{"formula": "α-Al2O3", "sg": "R-3c", "case": "Ru on Al's site, charge -2, spin 1/2, about C1 symmetry, nucleus: O with 4 Al at 1.79 to 2.09 Å, 4.31 Å from the atom with the most spin", "xc": "PBEsol on HSE06 geometries", "remark": "this charge is never the stable one", "¹⁷O A_iso [MHz]": -12.7, "electron–nuclear dipolar coupling constant T for ¹⁷O (A∥ = A_iso + 2T) [MHz]": -0.49, "e²qQ/h for ¹⁷O [MHz]": -2.11, "spin-up minus spin-down electron count in the atom's Voronoi cell [electrons]": 0.005}
{"formula": "monoclinic ZrO2", "sg": "P21/c", "case": "Tc on Zr's site, charge +1, spin 1, about C1 symmetry, nucleus: O with 1 Tc at 2.05 Å and 3 Zr at 2.18 to 2.31 Å, 2.05 Å from the atom with the most spin", "xc": "HSE06", "¹⁷O A_iso [MHz]": -1.49, "electron–nuclear dipolar coupling constant T for ¹⁷O (A∥ = A_iso + 2T) [MHz]": -3.39, "e²qQ/h for ¹⁷O [MHz]": -4.22, "quadrupolar asymmetry parameter η_Q": 0.22, "spin-up minus spin-down electron count in the atom's Voronoi cell [electrons]": 0.041, "PAW-sphere p spin population of the atom [electrons]": 0.017}
{"formula": "β-Ga2O3", "case": "Be-on-Ga substitution complexed with a Li-on-Ga substitution, charge -2, spin 1/2, on the Ga site with 4 O at a mean 1.84 Å and the Ga site with 6 O at a mean 2.00 Å, about C1 symmetry, nucleus: O with 1 Be at 1.69 Å, 1 Ga at 1.88 Å and 1 Li at 2.26 Å, with the most spin", "xc": "HSE06", "¹⁷O A_iso [MHz]": -54.3, "electron–nuclear dipolar coupling constant T for ¹⁷O (A∥ = A_iso + 2T) [MHz]": -132, "e²qQ/h for ¹⁷O [MHz]": -13.5, "quadrupolar asymmetry parameter η_Q": 0.47, "spin-up minus spin-down electron count in the atom's Voronoi cell [electrons]": 0.869, "N_s↑ − N_s↓ in the atom's PAW sphere [electrons]": 0.013}
{"formula": "monoclinic HfO2", "case": "C-on-O substitution complexed with a Sr-on-Hf substitution, charge -1, spin 1/2, on the O site with 3 Hf at a mean 2.08 Å, about C1 symmetry, nucleus: O with 1 C at 1.47 Å and 3 Hf at 2.19 to 2.24 Å, 1.47 Å from the atom with the most spin", "xc": "PBEsol on HSE06 geometries", "¹⁷O A_iso [MHz]": -4.62, "electron–nuclear dipolar coupling constant T for ¹⁷O (A∥ = A_iso + 2T) [MHz]": -11.5, "e²qQ/h for ¹⁷O [MHz]": -6.65, "spin-up minus spin-down electron count in the atom's Voronoi cell [electrons]": 0.072}
{"formula": "ZrHfO4", "sg": "Pc", "case": "Al-on-Zr substitution complexed with a La-on-Zr substitution, polar orthorhombic phase, Hf and Zr in alternate (001) planes, charge -1, spin 1/2, about C1 symmetry, nucleus: O with 1 O at 2.09 Å, 2 Hf at 2.14 to 2.21 Å and 1 Zr at 2.15 Å, with the most spin", "xc": "PBEsol on HSE06 geometries", "remark": "this charge is never the stable one", "¹⁷O A_iso [MHz]": -58.5, "electron–nuclear dipolar coupling constant T for ¹⁷O (A∥ = A_iso + 2T) [MHz]": -69.8, "e²qQ/h for ¹⁷O [MHz]": -6.73, "spin-up minus spin-down electron count in the atom's Voronoi cell [electrons]": 0.446}
{"formula": "tetragonal HfSiO4", "sg": "I41/amd", "case": "P-on-Si substitution complexed with a Ti-on-Hf substitution, charge -3, spin 1, about C1 symmetry, nucleus: O with 1 P at 1.56 Å and 1 Hf at 2.05 Å, 2.83 Å from the atom with the most spin", "xc": "r2SCAN on HSE06 geometries", "remark": "in a test radical the isotropic part was over 25% off the all-electron value", "¹⁷O A_iso [MHz]": -14.7, "electron–nuclear dipolar coupling constant T for ¹⁷O (A∥ = A_iso + 2T) [MHz]": -2.37}
{"formula": "MgO", "case": "Na-on-Mg substitution complexed with a Ti-on-Mg substitution, charge -1, spin 1, about C2v symmetry, nucleus: O with 4 Mg at 2.01 to 2.10 Å, 1 Ti at 2.13 Å and 1 Na at 2.23 Å, 2.13 Å from the atom with the most spin, mean of 2 alike", "xc": "r2SCAN on HSE06 geometries", "remark": "in a test radical the isotropic part was over 25% off the all-electron value", "¹⁷O A_iso [MHz]": -0.30, "electron–nuclear dipolar coupling constant T for ¹⁷O (A∥ = A_iso + 2T) [MHz]": -2.18}
{"formula": "hexagonal La2O3", "sg": "P-3m1", "case": "Si on La's site next to interstitial O, charge 0, spin 1/2, about C1 symmetry, nucleus: O with 4 La at 2.31 to 2.54 Å, part of the defect, 5.75 Å from the atom with the most spin", "xc": "DD-PBE0 on HSE06 geometries", "remark": "this charge is never the stable one", "¹⁷O A_iso [MHz]": 0.00, "electron–nuclear dipolar coupling constant T for ¹⁷O (A∥ = A_iso + 2T) [MHz]": -0.07, "e²qQ/h for ¹⁷O [MHz]": -1.20, "spin-up minus spin-down electron count in the atom's Voronoi cell [electrons]": 0.000}
{"formula": "rutile GeO2", "sg": "P42/mnm", "case": "Y on Ge's site, charge +1, spin 1, about C2v symmetry, nucleus: O with 3 Ge at 1.88 to 1.92 Å, 2.59 Å from the atom with the most spin, mean of 4 alike", "xc": "r2SCAN on HSE06 geometries", "remark": "in a test radical the isotropic part was over 25% off the all-electron value", "¹⁷O A_iso [MHz]": -4.35, "electron–nuclear dipolar coupling constant T for ¹⁷O (A∥ = A_iso + 2T) [MHz]": -5.15}
{"formula": "cubic Y2O3", "sg": "Ia-3", "case": "Hf-on-Y substitution complexed with a N-on-O substitution, charge -1, spin 1/2, on the Y site with 6 O at a mean 2.28 Å, about C1 symmetry, nucleus: O with 4 Y at 2.22 to 2.29 Å, 4.16 Å from the atom with the most spin", "xc": "HSE06", "¹⁷O A_iso [MHz]": -16.2, "electron–nuclear dipolar coupling constant T for ¹⁷O (A∥ = A_iso + 2T) [MHz]": -3.45, "e²qQ/h for ¹⁷O [MHz]": -0.89, "quadrupolar asymmetry parameter η_Q": 0.88, "spin-up minus spin-down electron count in the atom's Voronoi cell [electrons]": 0.066, "N_s↑ − N_s↓ in the atom's PAW sphere [electrons]": 0.002}
{"formula": "α-quartz SiO2", "case": "Sn-on-Si substitution complexed with a Zr-on-Si substitution, charge +1, spin 1/2, about C1 symmetry, nucleus: O with 1 Si at 1.62 Å and 1 Zr at 1.93 Å, 2.57 Å from the atom with the most spin", "xc": "HSE06", "¹⁷O A_iso [MHz]": -13.1, "electron–nuclear dipolar coupling constant T for ¹⁷O (A∥ = A_iso + 2T) [MHz]": -6.90, "e²qQ/h for ¹⁷O [MHz]": -2.74, "quadrupolar asymmetry parameter η_Q": 0.15, "spin-up minus spin-down electron count in the atom's Voronoi cell [electrons]": 0.037, "N_s↑ − N_s↓ in the atom's PAW sphere [electrons]": 0.002}
{"formula": "sinoite (Si2N2O)", "case": "F-on-O substitution complexed with an O-on-N antisite defect, charge +1, spin 1/2, about C1 symmetry, nucleus: O with 2 Si at 1.60 to 1.63 Å, 3.78 Å from the atom with the most spin", "xc": "DD-PBE0 on HSE06 geometries", "remark": "this charge is never the stable one", "¹⁷O A_iso [MHz]": -5.17, "electron–nuclear dipolar coupling constant T for ¹⁷O (A∥ = A_iso + 2T) [MHz]": -0.50, "e²qQ/h for ¹⁷O [MHz]": -5.22, "spin-up minus spin-down electron count in the atom's Voronoi cell [electrons]": 0.003}